Q: What does r2SCAN+rVV10 give for calcium gallium antimonide (CaGa₂Sb₂) (space group P6₃/mmc, #194)?
A: The density of states at the Fermi level is 0.033 per eV per atom.

Q: What does r2SCAN give for intermetallic La₂RhIrGa (space group P4/nmm, #129)?
A: The density of states at the Fermi level is 0.42 per eV per atom.

Q: What does r2SCAN give for intermetallic Ni₇PdPt₃ (space group P1, #1)?
A: The density of states at the Fermi level is 1.10 per eV per atom.

Q: What does r2SCAN give for intermetallic Ca₂La₇ (space group P3̄1m, #162)?
A: The density of states at the Fermi level is 0.97 per eV per atom.

Q: What does r2SCAN give for intermetallic Ba₅Au₂Zn₅ (space group C2/m, #12)?
A: The density of states at the Fermi level is 0.65 per eV per atom.

Q: What does r2SCAN+rVV10 give for Ba₇In₂SbN₂ (space group Cmmm, #65)?
A: The density of states at the Fermi level is 0.31 per eV per atom.

Task: estimate the r2SCAN result for intermetallic SrPdZn (space group P6̄m2, #187).
Answer: density of states at the Fermi level 0.39 per eV per atom

Task: estimate the r2SCAN result for Sc2PdGe (space group P21/m).
Answer: density of states at the Fermi level 0.17 per eV per atom

Task: estimate the r2SCAN result for La2SiBC (space group P21/m).
Answer: density of states at the Fermi level 0.55 per eV per atom

Q: What does r2SCAN give for intermetallic SrPdAu (space group Imma, #74)?
A: The density of states at the Fermi level is 0.24 per eV per atom.

Task: estimate the r2SCAN result for europium americium vanadium oxide (EuAmV₂O₈) (space group I4̄m2, #119).
Answer: density of states at the Fermi level 0.78 per eV per atom

Q: What does r2SCAN give for palladium copper silicide (Pd₂Cu₅Si) (space group Pbam, #55)?
A: The density of states at the Fermi level is 0.30 per eV per atom.